According to r²SCAN, orthorhombic ZnY2S (Cmcm) has a volume of 22.4 Å³ per atom.
According to HSE, orthorhombic SnSi4 (Cmcm) (temperature: 300) has an average lattice thermal conductivity without isotope scattering at room temperature from the Boltzmann transport equation using HSE06 of 25.58 W m-1 K-1, a relative contribution of four-phonon processes to the scattering of heat-carrying modes at room temperature, from the Boltzmann transport equation with HSE06 of 6.7 % and a phonon MFP at 50% of cumulative κL at room temperature from the HSE06 Boltzmann transport equation of 152.8 nm.
At the HSE level, CdZnS2 (P-4m2) shows a computed E_gap of 2.58 eV.
At the r2SCAN+rVV10 level, monoclinic Nb2SiTe4 (P2_1/c) shows a calculated density of 6.65 g/cm³, a decomposition energy (negative if stable) of -29 meV atom⁻¹ and a cohesive energy per atom of 4.62 eV per atom.
At the r²SCAN level, rhombohedral SnHfCa2O6 (R3) shows a bulk modulus of 139 GPa.
At the r²SCAN level, rhombohedral Mn10Co3N13 (R3m) shows a magnetic moment of 0.00 μB per atom.
At the r²SCAN level, hexagonal Nb2TaNa3O6 (P6_3/mmc) (temperature: 300) shows a lattice contribution to the thermal conductivity at room temperature (directional average, single isotope per element, r2SCAN + BTE) of 28.15 W m-1 K-1, a four-phonon scattering rate of heat-carrying phonons normalized to their total rate at room temperature (Boltzmann equation, r2SCAN functional) of 5.6 % and a MFP below which phonons contribute 50% of κ_lat at room temperature (r²SCAN, BTE) of 48.5 nm.
According to AMSET without the carriers' screening of phonons (r2SCAN's bands fitted to HSE06's, with spin-orbit coupling), cubic Rh2ZnSe4 (Fd-3m) (temperature: 600, bands: hse06, carriers: electrons, doping: 19) has an electron mobility at 600 K (AMSET) of 260 cm²/Vs, an electron mobility μe at 600 K along the second-highest-mobility axis (AMSET) of 260 cm²/Vs, a Fröhlich scattering fraction for electrons in the impurity-free crystal at 600 K of 86 %, a polar optical phonon scattering rate of electrons in the pure crystal at 600 K of 12.3 per ps, an electron drift mobility μ computed using AMSET at a carrier density of 10¹⁹ cm⁻³ and 600 K of 158 cm²/Vs and an electron conductivity σn at 600 K (10¹⁹ electrons/cm³, AMSET) of 253 S/cm.